First-principles data

When Li6Br2I3Cl (P1) is calculated with r2SCAN, the highest zone-centre vibration of the computed cell is 353.9 cm⁻¹ and the energy of mixing from Li3BrI2 and Li3BrCl2 in the Imm2 structure is 8.182 meV/atom.

We ran PET-MAD-S 1.6 (machine-learned potential) on Pd2AgZn (P-1) and found that its highest zone-centre vibration of the computed cell is 220.1 cm⁻¹.

We ran r2SCAN on NaLiZrF6 (P312) and found that its highest zone-centre vibration of the computed cell is 576.3 cm⁻¹ and its energy of mixing from Na2ZrF6 and Li2ZrF6 in the P-31m structure is 13.60 meV/atom.

When Ba2SrCaSe4 (Cmmm) is calculated with HSE06, the highest zone-centre vibration of the computed cell is 172.7 cm⁻¹ and the energy of mixing from Ba3CaSe4 and Sr3CaSe4 in the Cmmm structure is 31.94 meV/atom.

We ran BEEF-vdW on CdHgSTe (Pm) and found that its highest zone-centre vibration of the computed cell is 234.9 cm⁻¹.

When TiTa3Si2 (Fmm2) is calculated with PET-OMat-S (machine-learned potential), the highest zone-centre vibration of the computed cell is 422.8 cm⁻¹.

When Fe2PdAl3 (P-3m1) is calculated with HISS (remark: doubtful: a missing or small moment may come from starting with too little spin, or none), the highest zone-centre vibration of the computed cell is 383.2 cm⁻¹.

When LiAgIn2Se3S (P1) is calculated with HSE06, the highest zone-centre vibration of the computed cell is 339.3 cm⁻¹ and the energy of mixing from LiAgIn2S4 and LiAgIn2Se4 in the I-4 structure is 2.056 meV/atom.

When Cs2RuBr5Cl (I4mm) is calculated with r2SCAN, the highest zone-centre vibration of the computed cell is 302.6 cm⁻¹ and the largest spin moment on one atom is 1.481 μB.

When zincblende magnesium sulfide is calculated with HSE06, the highest zone-centre vibration of the computed cell is 345.5 cm⁻¹.

We ran HSE06 on TaNb2N3 (P-62c) and found that its highest zone-centre vibration of the computed cell is 704.5 cm⁻¹ and its energy of mixing from TaN and NbN in the P-62m structure is -5.445 meV/atom.

We ran PET-OMAD-S (machine-learned potential) on HgPb3S4 (P-43m) and found that its highest zone-centre vibration of the computed cell is 256.6 cm⁻¹.

When Cs2Ag2ZnHgSe4 (C222) is calculated with PET-MAD-S 1.6 (machine-learned potential), the highest zone-centre vibration of the computed cell is 171.2 cm⁻¹.

We ran PET-OMAD-S (machine-learned potential) on NbPt4 (I4/m) and found that its highest zone-centre vibration of the computed cell is 201.8 cm⁻¹.

When Al2SbBi (P-4m2) is calculated with PBEsol, the highest zone-centre vibration of the computed cell is 323.9 cm⁻¹.

We ran HSE06 on CaZrN2 (R-3m) and found that its highest zone-centre vibration of the computed cell is 624.7 cm⁻¹.

When Zn4SeS2Te (Pmm2) is calculated with r2SCAN+rVV10, the highest zone-centre vibration of the computed cell is 292.9 cm⁻¹ and the energy of mixing from Zn4Se3Te and Zn4S3Te in the Pmm2 structure is 4.426 meV/atom.

When In2GaAlAs4 (Pm) is calculated with PBEsol, the highest zone-centre vibration of the computed cell is 343.8 cm⁻¹ and the energy of mixing from In3AlAs4 and Ga3AlAs4 in the Amm2 structure is 16.66 meV/atom.

When KBaGaO3 (C2/m) is calculated with HSE06, the highest zone-centre vibration of the computed cell is 725.5 cm⁻¹.

When NiAlIn (F-43m) is calculated with PBEsol, the highest zone-centre vibration of the computed cell is 257.2 cm⁻¹ and the energy of mixing from NiIn2 and NiAl2 in the Fm-3m structure is 59.74 meV/atom.

We ran r2SCAN+D4 on Fr2Cs3HBr4 (Cm) and found that its highest zone-centre vibration of the computed cell is 437.6 cm⁻¹.

We ran HSE06 on Li4Ba2Ca2Sb3As (Cm) and found that its highest zone-centre vibration of the computed cell is 395.0 cm⁻¹ and its energy of mixing from Li2BaCaAs2 and Li2BaCaSb2 in the P-3m1 structure is 10.74 meV/atom.

We ran HSE06 on LiCuGa2Se3S (Cm) and found that its highest zone-centre vibration of the computed cell is 401.8 cm⁻¹ and its energy of mixing from LiCuGa2Se4 and LiCuGa2S4 in the I-42m structure is 3.421 meV/atom.

We ran PBEsol on CaSe (P63/mmc) and found that its highest zone-centre vibration of the computed cell is 238.7 cm⁻¹.

When ordered Mo0.5W0.5Te2 (P-6m2) (superlattice with a 1 + 1 repeat) is calculated with r2SCAN+rVV10, the highest zone-centre vibration of the computed cell is 291.6 cm⁻¹.

When Cs4Zn4AsP3 (Imm2) is calculated with HSE06, the highest zone-centre vibration of the computed cell is 324.5 cm⁻¹ and the energy of mixing from CsZnP and CsZnAs in the P63/mmc structure is 2.624 meV/atom.

When YInGaAlN4 (Pm) is calculated with r2SCAN, the highest zone-centre vibration of the computed cell is 723.3 cm⁻¹ and the energy of mixing from YGa2AlN4 and YIn2AlN4 in the Pmm2 structure is 1.148 meV/atom.

We ran r2SCAN on Zr3Te2Se (R32) and found that its highest zone-centre vibration of the computed cell is 230.3 cm⁻¹ and its energy of mixing from ZrTe and ZrSe in the P-6m2 structure is 44.26 meV/atom.

We ran r2SCAN+D3(BJ)-ATM on Ba2ZnCd3O6 (C2) and found that its highest zone-centre vibration of the computed cell is 564.7 cm⁻¹.

When AlB2-type lutetium diboride is calculated with PET-OMat-S (machine-learned potential), the highest zone-centre vibration of the computed cell is 708.6 cm⁻¹.

We ran HSE06 on Pt4Al3GaGe4 (P-43m) and found that its highest zone-centre vibration of the computed cell is 271.9 cm⁻¹ and its energy of mixing from PtGaGe and PtAlGe in the F-43m structure is -0.693 meV/atom.

We ran PBEsol on Sn5PbSiO8 (Imm2) and found that its highest zone-centre vibration of the computed cell is 828.4 cm⁻¹.